First-principles data

a-InGaZnO₄ model prepared by cooling at 3 K/ps, Ga atom (bonded to 5 O; 2.41 Å from the defect) at interstitial H (charge +1; as a hydroxyl; nearest metals Zn at 2.3 Å, Ga at 2.4 Å, Zn at 2.4 Å, In at 2.6 Å and Zn at 2.7 Å) / LAK on r2SCAN geometries (remark: such values missed their lab check; a learned potential made the glass) / ⁷¹Ga NMR quadrupolar coupling parameter C_Q: 12.2 MHz
non-crystalline In–Ga–Zn oxide with [In]:[Ga]:[Zn] = 1:3:2, Ga atom (bonded to 4 O; 3.52 Å from the defect) at an O vacancy (charge +2; the missing O was bonded to 2 In and 1 Zn; nearest metals In at 2.2 Å, In at 2.5 Å, Zn at 2.7 Å, Ga at 3.4 Å and Ga at 3.5 Å) / HSE06 on r2SCAN geometries (remark: such values missed their lab check; a learned potential made the glass; includes a lasting rearrangement of the glass) / ⁷¹Ga NMR quadrupolar coupling parameter C_Q: 39.2 MHz
amorphous Ga-Zn oxide (Ga:Zn = 5:1), Ga atom (bonded to 4 O at 1.85 to 1.97 Å) (the higher in coupling of 2 such), defect-free, quenched sample 2 / r2SCAN (remark: such values missed their lab check; a learned potential made the glass) / ⁷¹Ga NMR quadrupolar coupling parameter C_Q: 22.3 MHz / electric field gradient asymmetry parameter: 0.25
Ga₂O₃ in the amorphous phase, Ga atom (bonded to 6 O; 2.98 Å from the defect) at interstitial H (charge -1; as H on metal; nearest metals Ga at 1.5 Å, Ga at 2.9 Å, Ga at 2.9 Å, Ga at 3.0 Å and Ga at 3.3 Å) / LAK on r2SCAN geometries (remark: such values missed their lab check; a learned potential made the glass; usually not the lowest form at this charge) / ⁷¹Ga NMR quadrupolar coupling parameter C_Q: 8.3 MHz